compound & space group & system & theory & remark & result \\
\hline
triclinic Mn₂RhSe₄ & No. 1 & - & DFT-r2SCAN & - & mean density of states in a window of roughly ±0.4 eV centred on EF 0.382 states/eV per atom; DOS spin polarization near EF -33.21 %; largest atomic spin magnetic moment 4.296 μB \\
tetragonal CuIn₂ & No. 142 & neutral copper-on-indium antisite (10-fold site), 24-atom cell & DFT-r2SCAN & - & mean density of states in a window of roughly ±0.4 eV centred on EF 0.305 states/eV per atom \\
tetragonal Cr₅Ir & No. 123 & - & MS-PBEl & doubtful & mean density of states in a window of roughly ±0.4 eV centred on EF 0.654 states/eV per atom; DOS spin polarization near EF 67.24 %; largest atomic spin magnetic moment 2.418 μB \\
triclinic Hf₄Zr₃C₂N₅ & No. 1 & - & mBEEF & - & mean density of states in a window of roughly ±0.4 eV centred on EF 0.266 states/eV per atom \\
monoclinic AgAl & No. 12 & neutral aluminum-on-silver antisite (next to 8 Ag and 4 Al), 24-atom cell & DFT-HSE06 & - & mean density of states in a window of roughly ±0.4 eV centred on EF 0.233 states/eV per atom \\
tetragonal ordered Sr₀.₇₅Ca₀.₂₅Ag & No. 123 & neutral strontium vacancy (site 2 of 3), 32-atom cell & DFT-PBEsol & - & mean density of states in a window of roughly ±0.4 eV centred on EF 0.652 states/eV per atom \\
tetragonal Zr₄AuGa & No. 124 & neutral gallium vacancy, 24-atom cell & HISS & - & mean density of states in a window of roughly ±0.4 eV centred on EF 0.870 states/eV per atom \\
hexagonal Nb₂GaN & No. 194 & - & DFT-r2SCAN & doubtful: it relaxed to a cell whose proportions differ from the given one's by over 8% & mean density of states in a window of roughly ±0.4 eV centred on EF 0.321 states/eV per atom \\
hexagonal Ti₄InN₂S & No. 187 & cadmium at the indium position, 1 in 4 & DFT-r2SCAN & - & mean density of states in a window of roughly ±0.4 eV centred on EF 0.470 states/eV per atom \\
Sr2Au6Zn3 & R-3c & - & DFT-PBEsol & - & mean density of states in a window of roughly ±0.4 eV centred on EF 0.363 states/eV per atom \\
Nb4CrFeB4 & P4/m & - & DFT-PBEsol & - & mean density of states in a window of roughly ±0.4 eV centred on EF 0.430 states/eV per atom; DOS spin polarization near EF 19.08 %; maximum phonon frequency at Γ (simulation cell) 707.6 cm⁻¹; largest atomic spin magnetic moment 1.681 μB; orbital magnetic moment of the most magnetic element 0.053 μB; mixing energy relative to Nb₂FeB₂ and Nb₂CrB₂ in the P4/mbm structure -3.675 meV per atom \\
Ag5In3 & P3m1 & neutral Ag vacancy (site 2 of 5), 32-atom cell & r²SCAN+rVV10 & - & mean density of states in a window of roughly ±0.4 eV centred on EF 0.323 states/eV per atom \\
LaHf2Zn9 & R-3m & neutral Hf vacancy, 36-atom cell & DFT-r2SCAN & - & mean density of states in a window of roughly ±0.4 eV centred on EF 0.527 states/eV per atom \\
monoclinic PtCu₂Al & No. 12 & neutral copper-on-aluminum antisite, 36-atom cell & DFT-PBEsol & - & mean density of states in a window of roughly ±0.4 eV centred on EF 0.312 states/eV per atom \\
tetragonal La₂FeZnC & No. 123 & - & HSEsol & - & mean density of states in a window of roughly ±0.4 eV centred on EF 0.429 states/eV per atom; isotropic shear modulus μ (Hill approximation) 50.00 GPa; E_Hill 128.3 GPa; c11 204.0 GPa; c12 29.05 GPa; c13 30.76 GPa \\
triclinic Ta₈Nb₅ & No. 2 & - & r²SCAN+D3(BJ) & - & mean density of states in a window of roughly ±0.4 eV centred on EF 1.255 states/eV per atom \\
rhombohedral MgSc₄RuGa₂ & No. 166 & - & r²SCAN+rVV10 & - & mean density of states in a window of roughly ±0.4 eV centred on EF 0.421 states/eV per atom \\
tetragonal Ca₂Cu₄ZnSi₃ & No. 115 & - & DFT (LDA) & - & mean density of states in a window of roughly ±0.4 eV centred on EF 0.395 states/eV per atom \\
hexagonal BaAuGe & No. 194 & neutral germanium vacancy, 24-atom cell & DFT-PBEsol & - & mean density of states in a window of roughly ±0.4 eV centred on EF 0.656 states/eV per atom \\
orthorhombic V₁₅W & No. 65 & titanium at the vanadium position (site 4 of 7), 3.33% Ti & BEEF-vdW & - & mean density of states in a window of roughly ±0.4 eV centred on EF 1.651 states/eV per atom \\
tetragonal Zr₂Pd₉Ge & No. 123 & - & rev-vdW-DF2 & - & mean density of states in a window of roughly ±0.4 eV centred on EF 0.218 states/eV per atom \\
AlB2-type ScB₂ & No. 191 & - & BEEF-vdW & - & mean density of states in a window of roughly ±0.4 eV centred on EF 0.289 states/eV per atom \\
monoclinic Ta₆W & No. 12 & - & DFT-PBEsol & - & mean density of states in a window of roughly ±0.4 eV centred on EF 1.144 states/eV per atom \\
TaS2 & R-3m & Ru substituting for Ta, 12.5% Ru & DFT-r2SCAN & - & mean density of states in a window of roughly ±0.4 eV centred on EF 0.349 states/eV per atom \\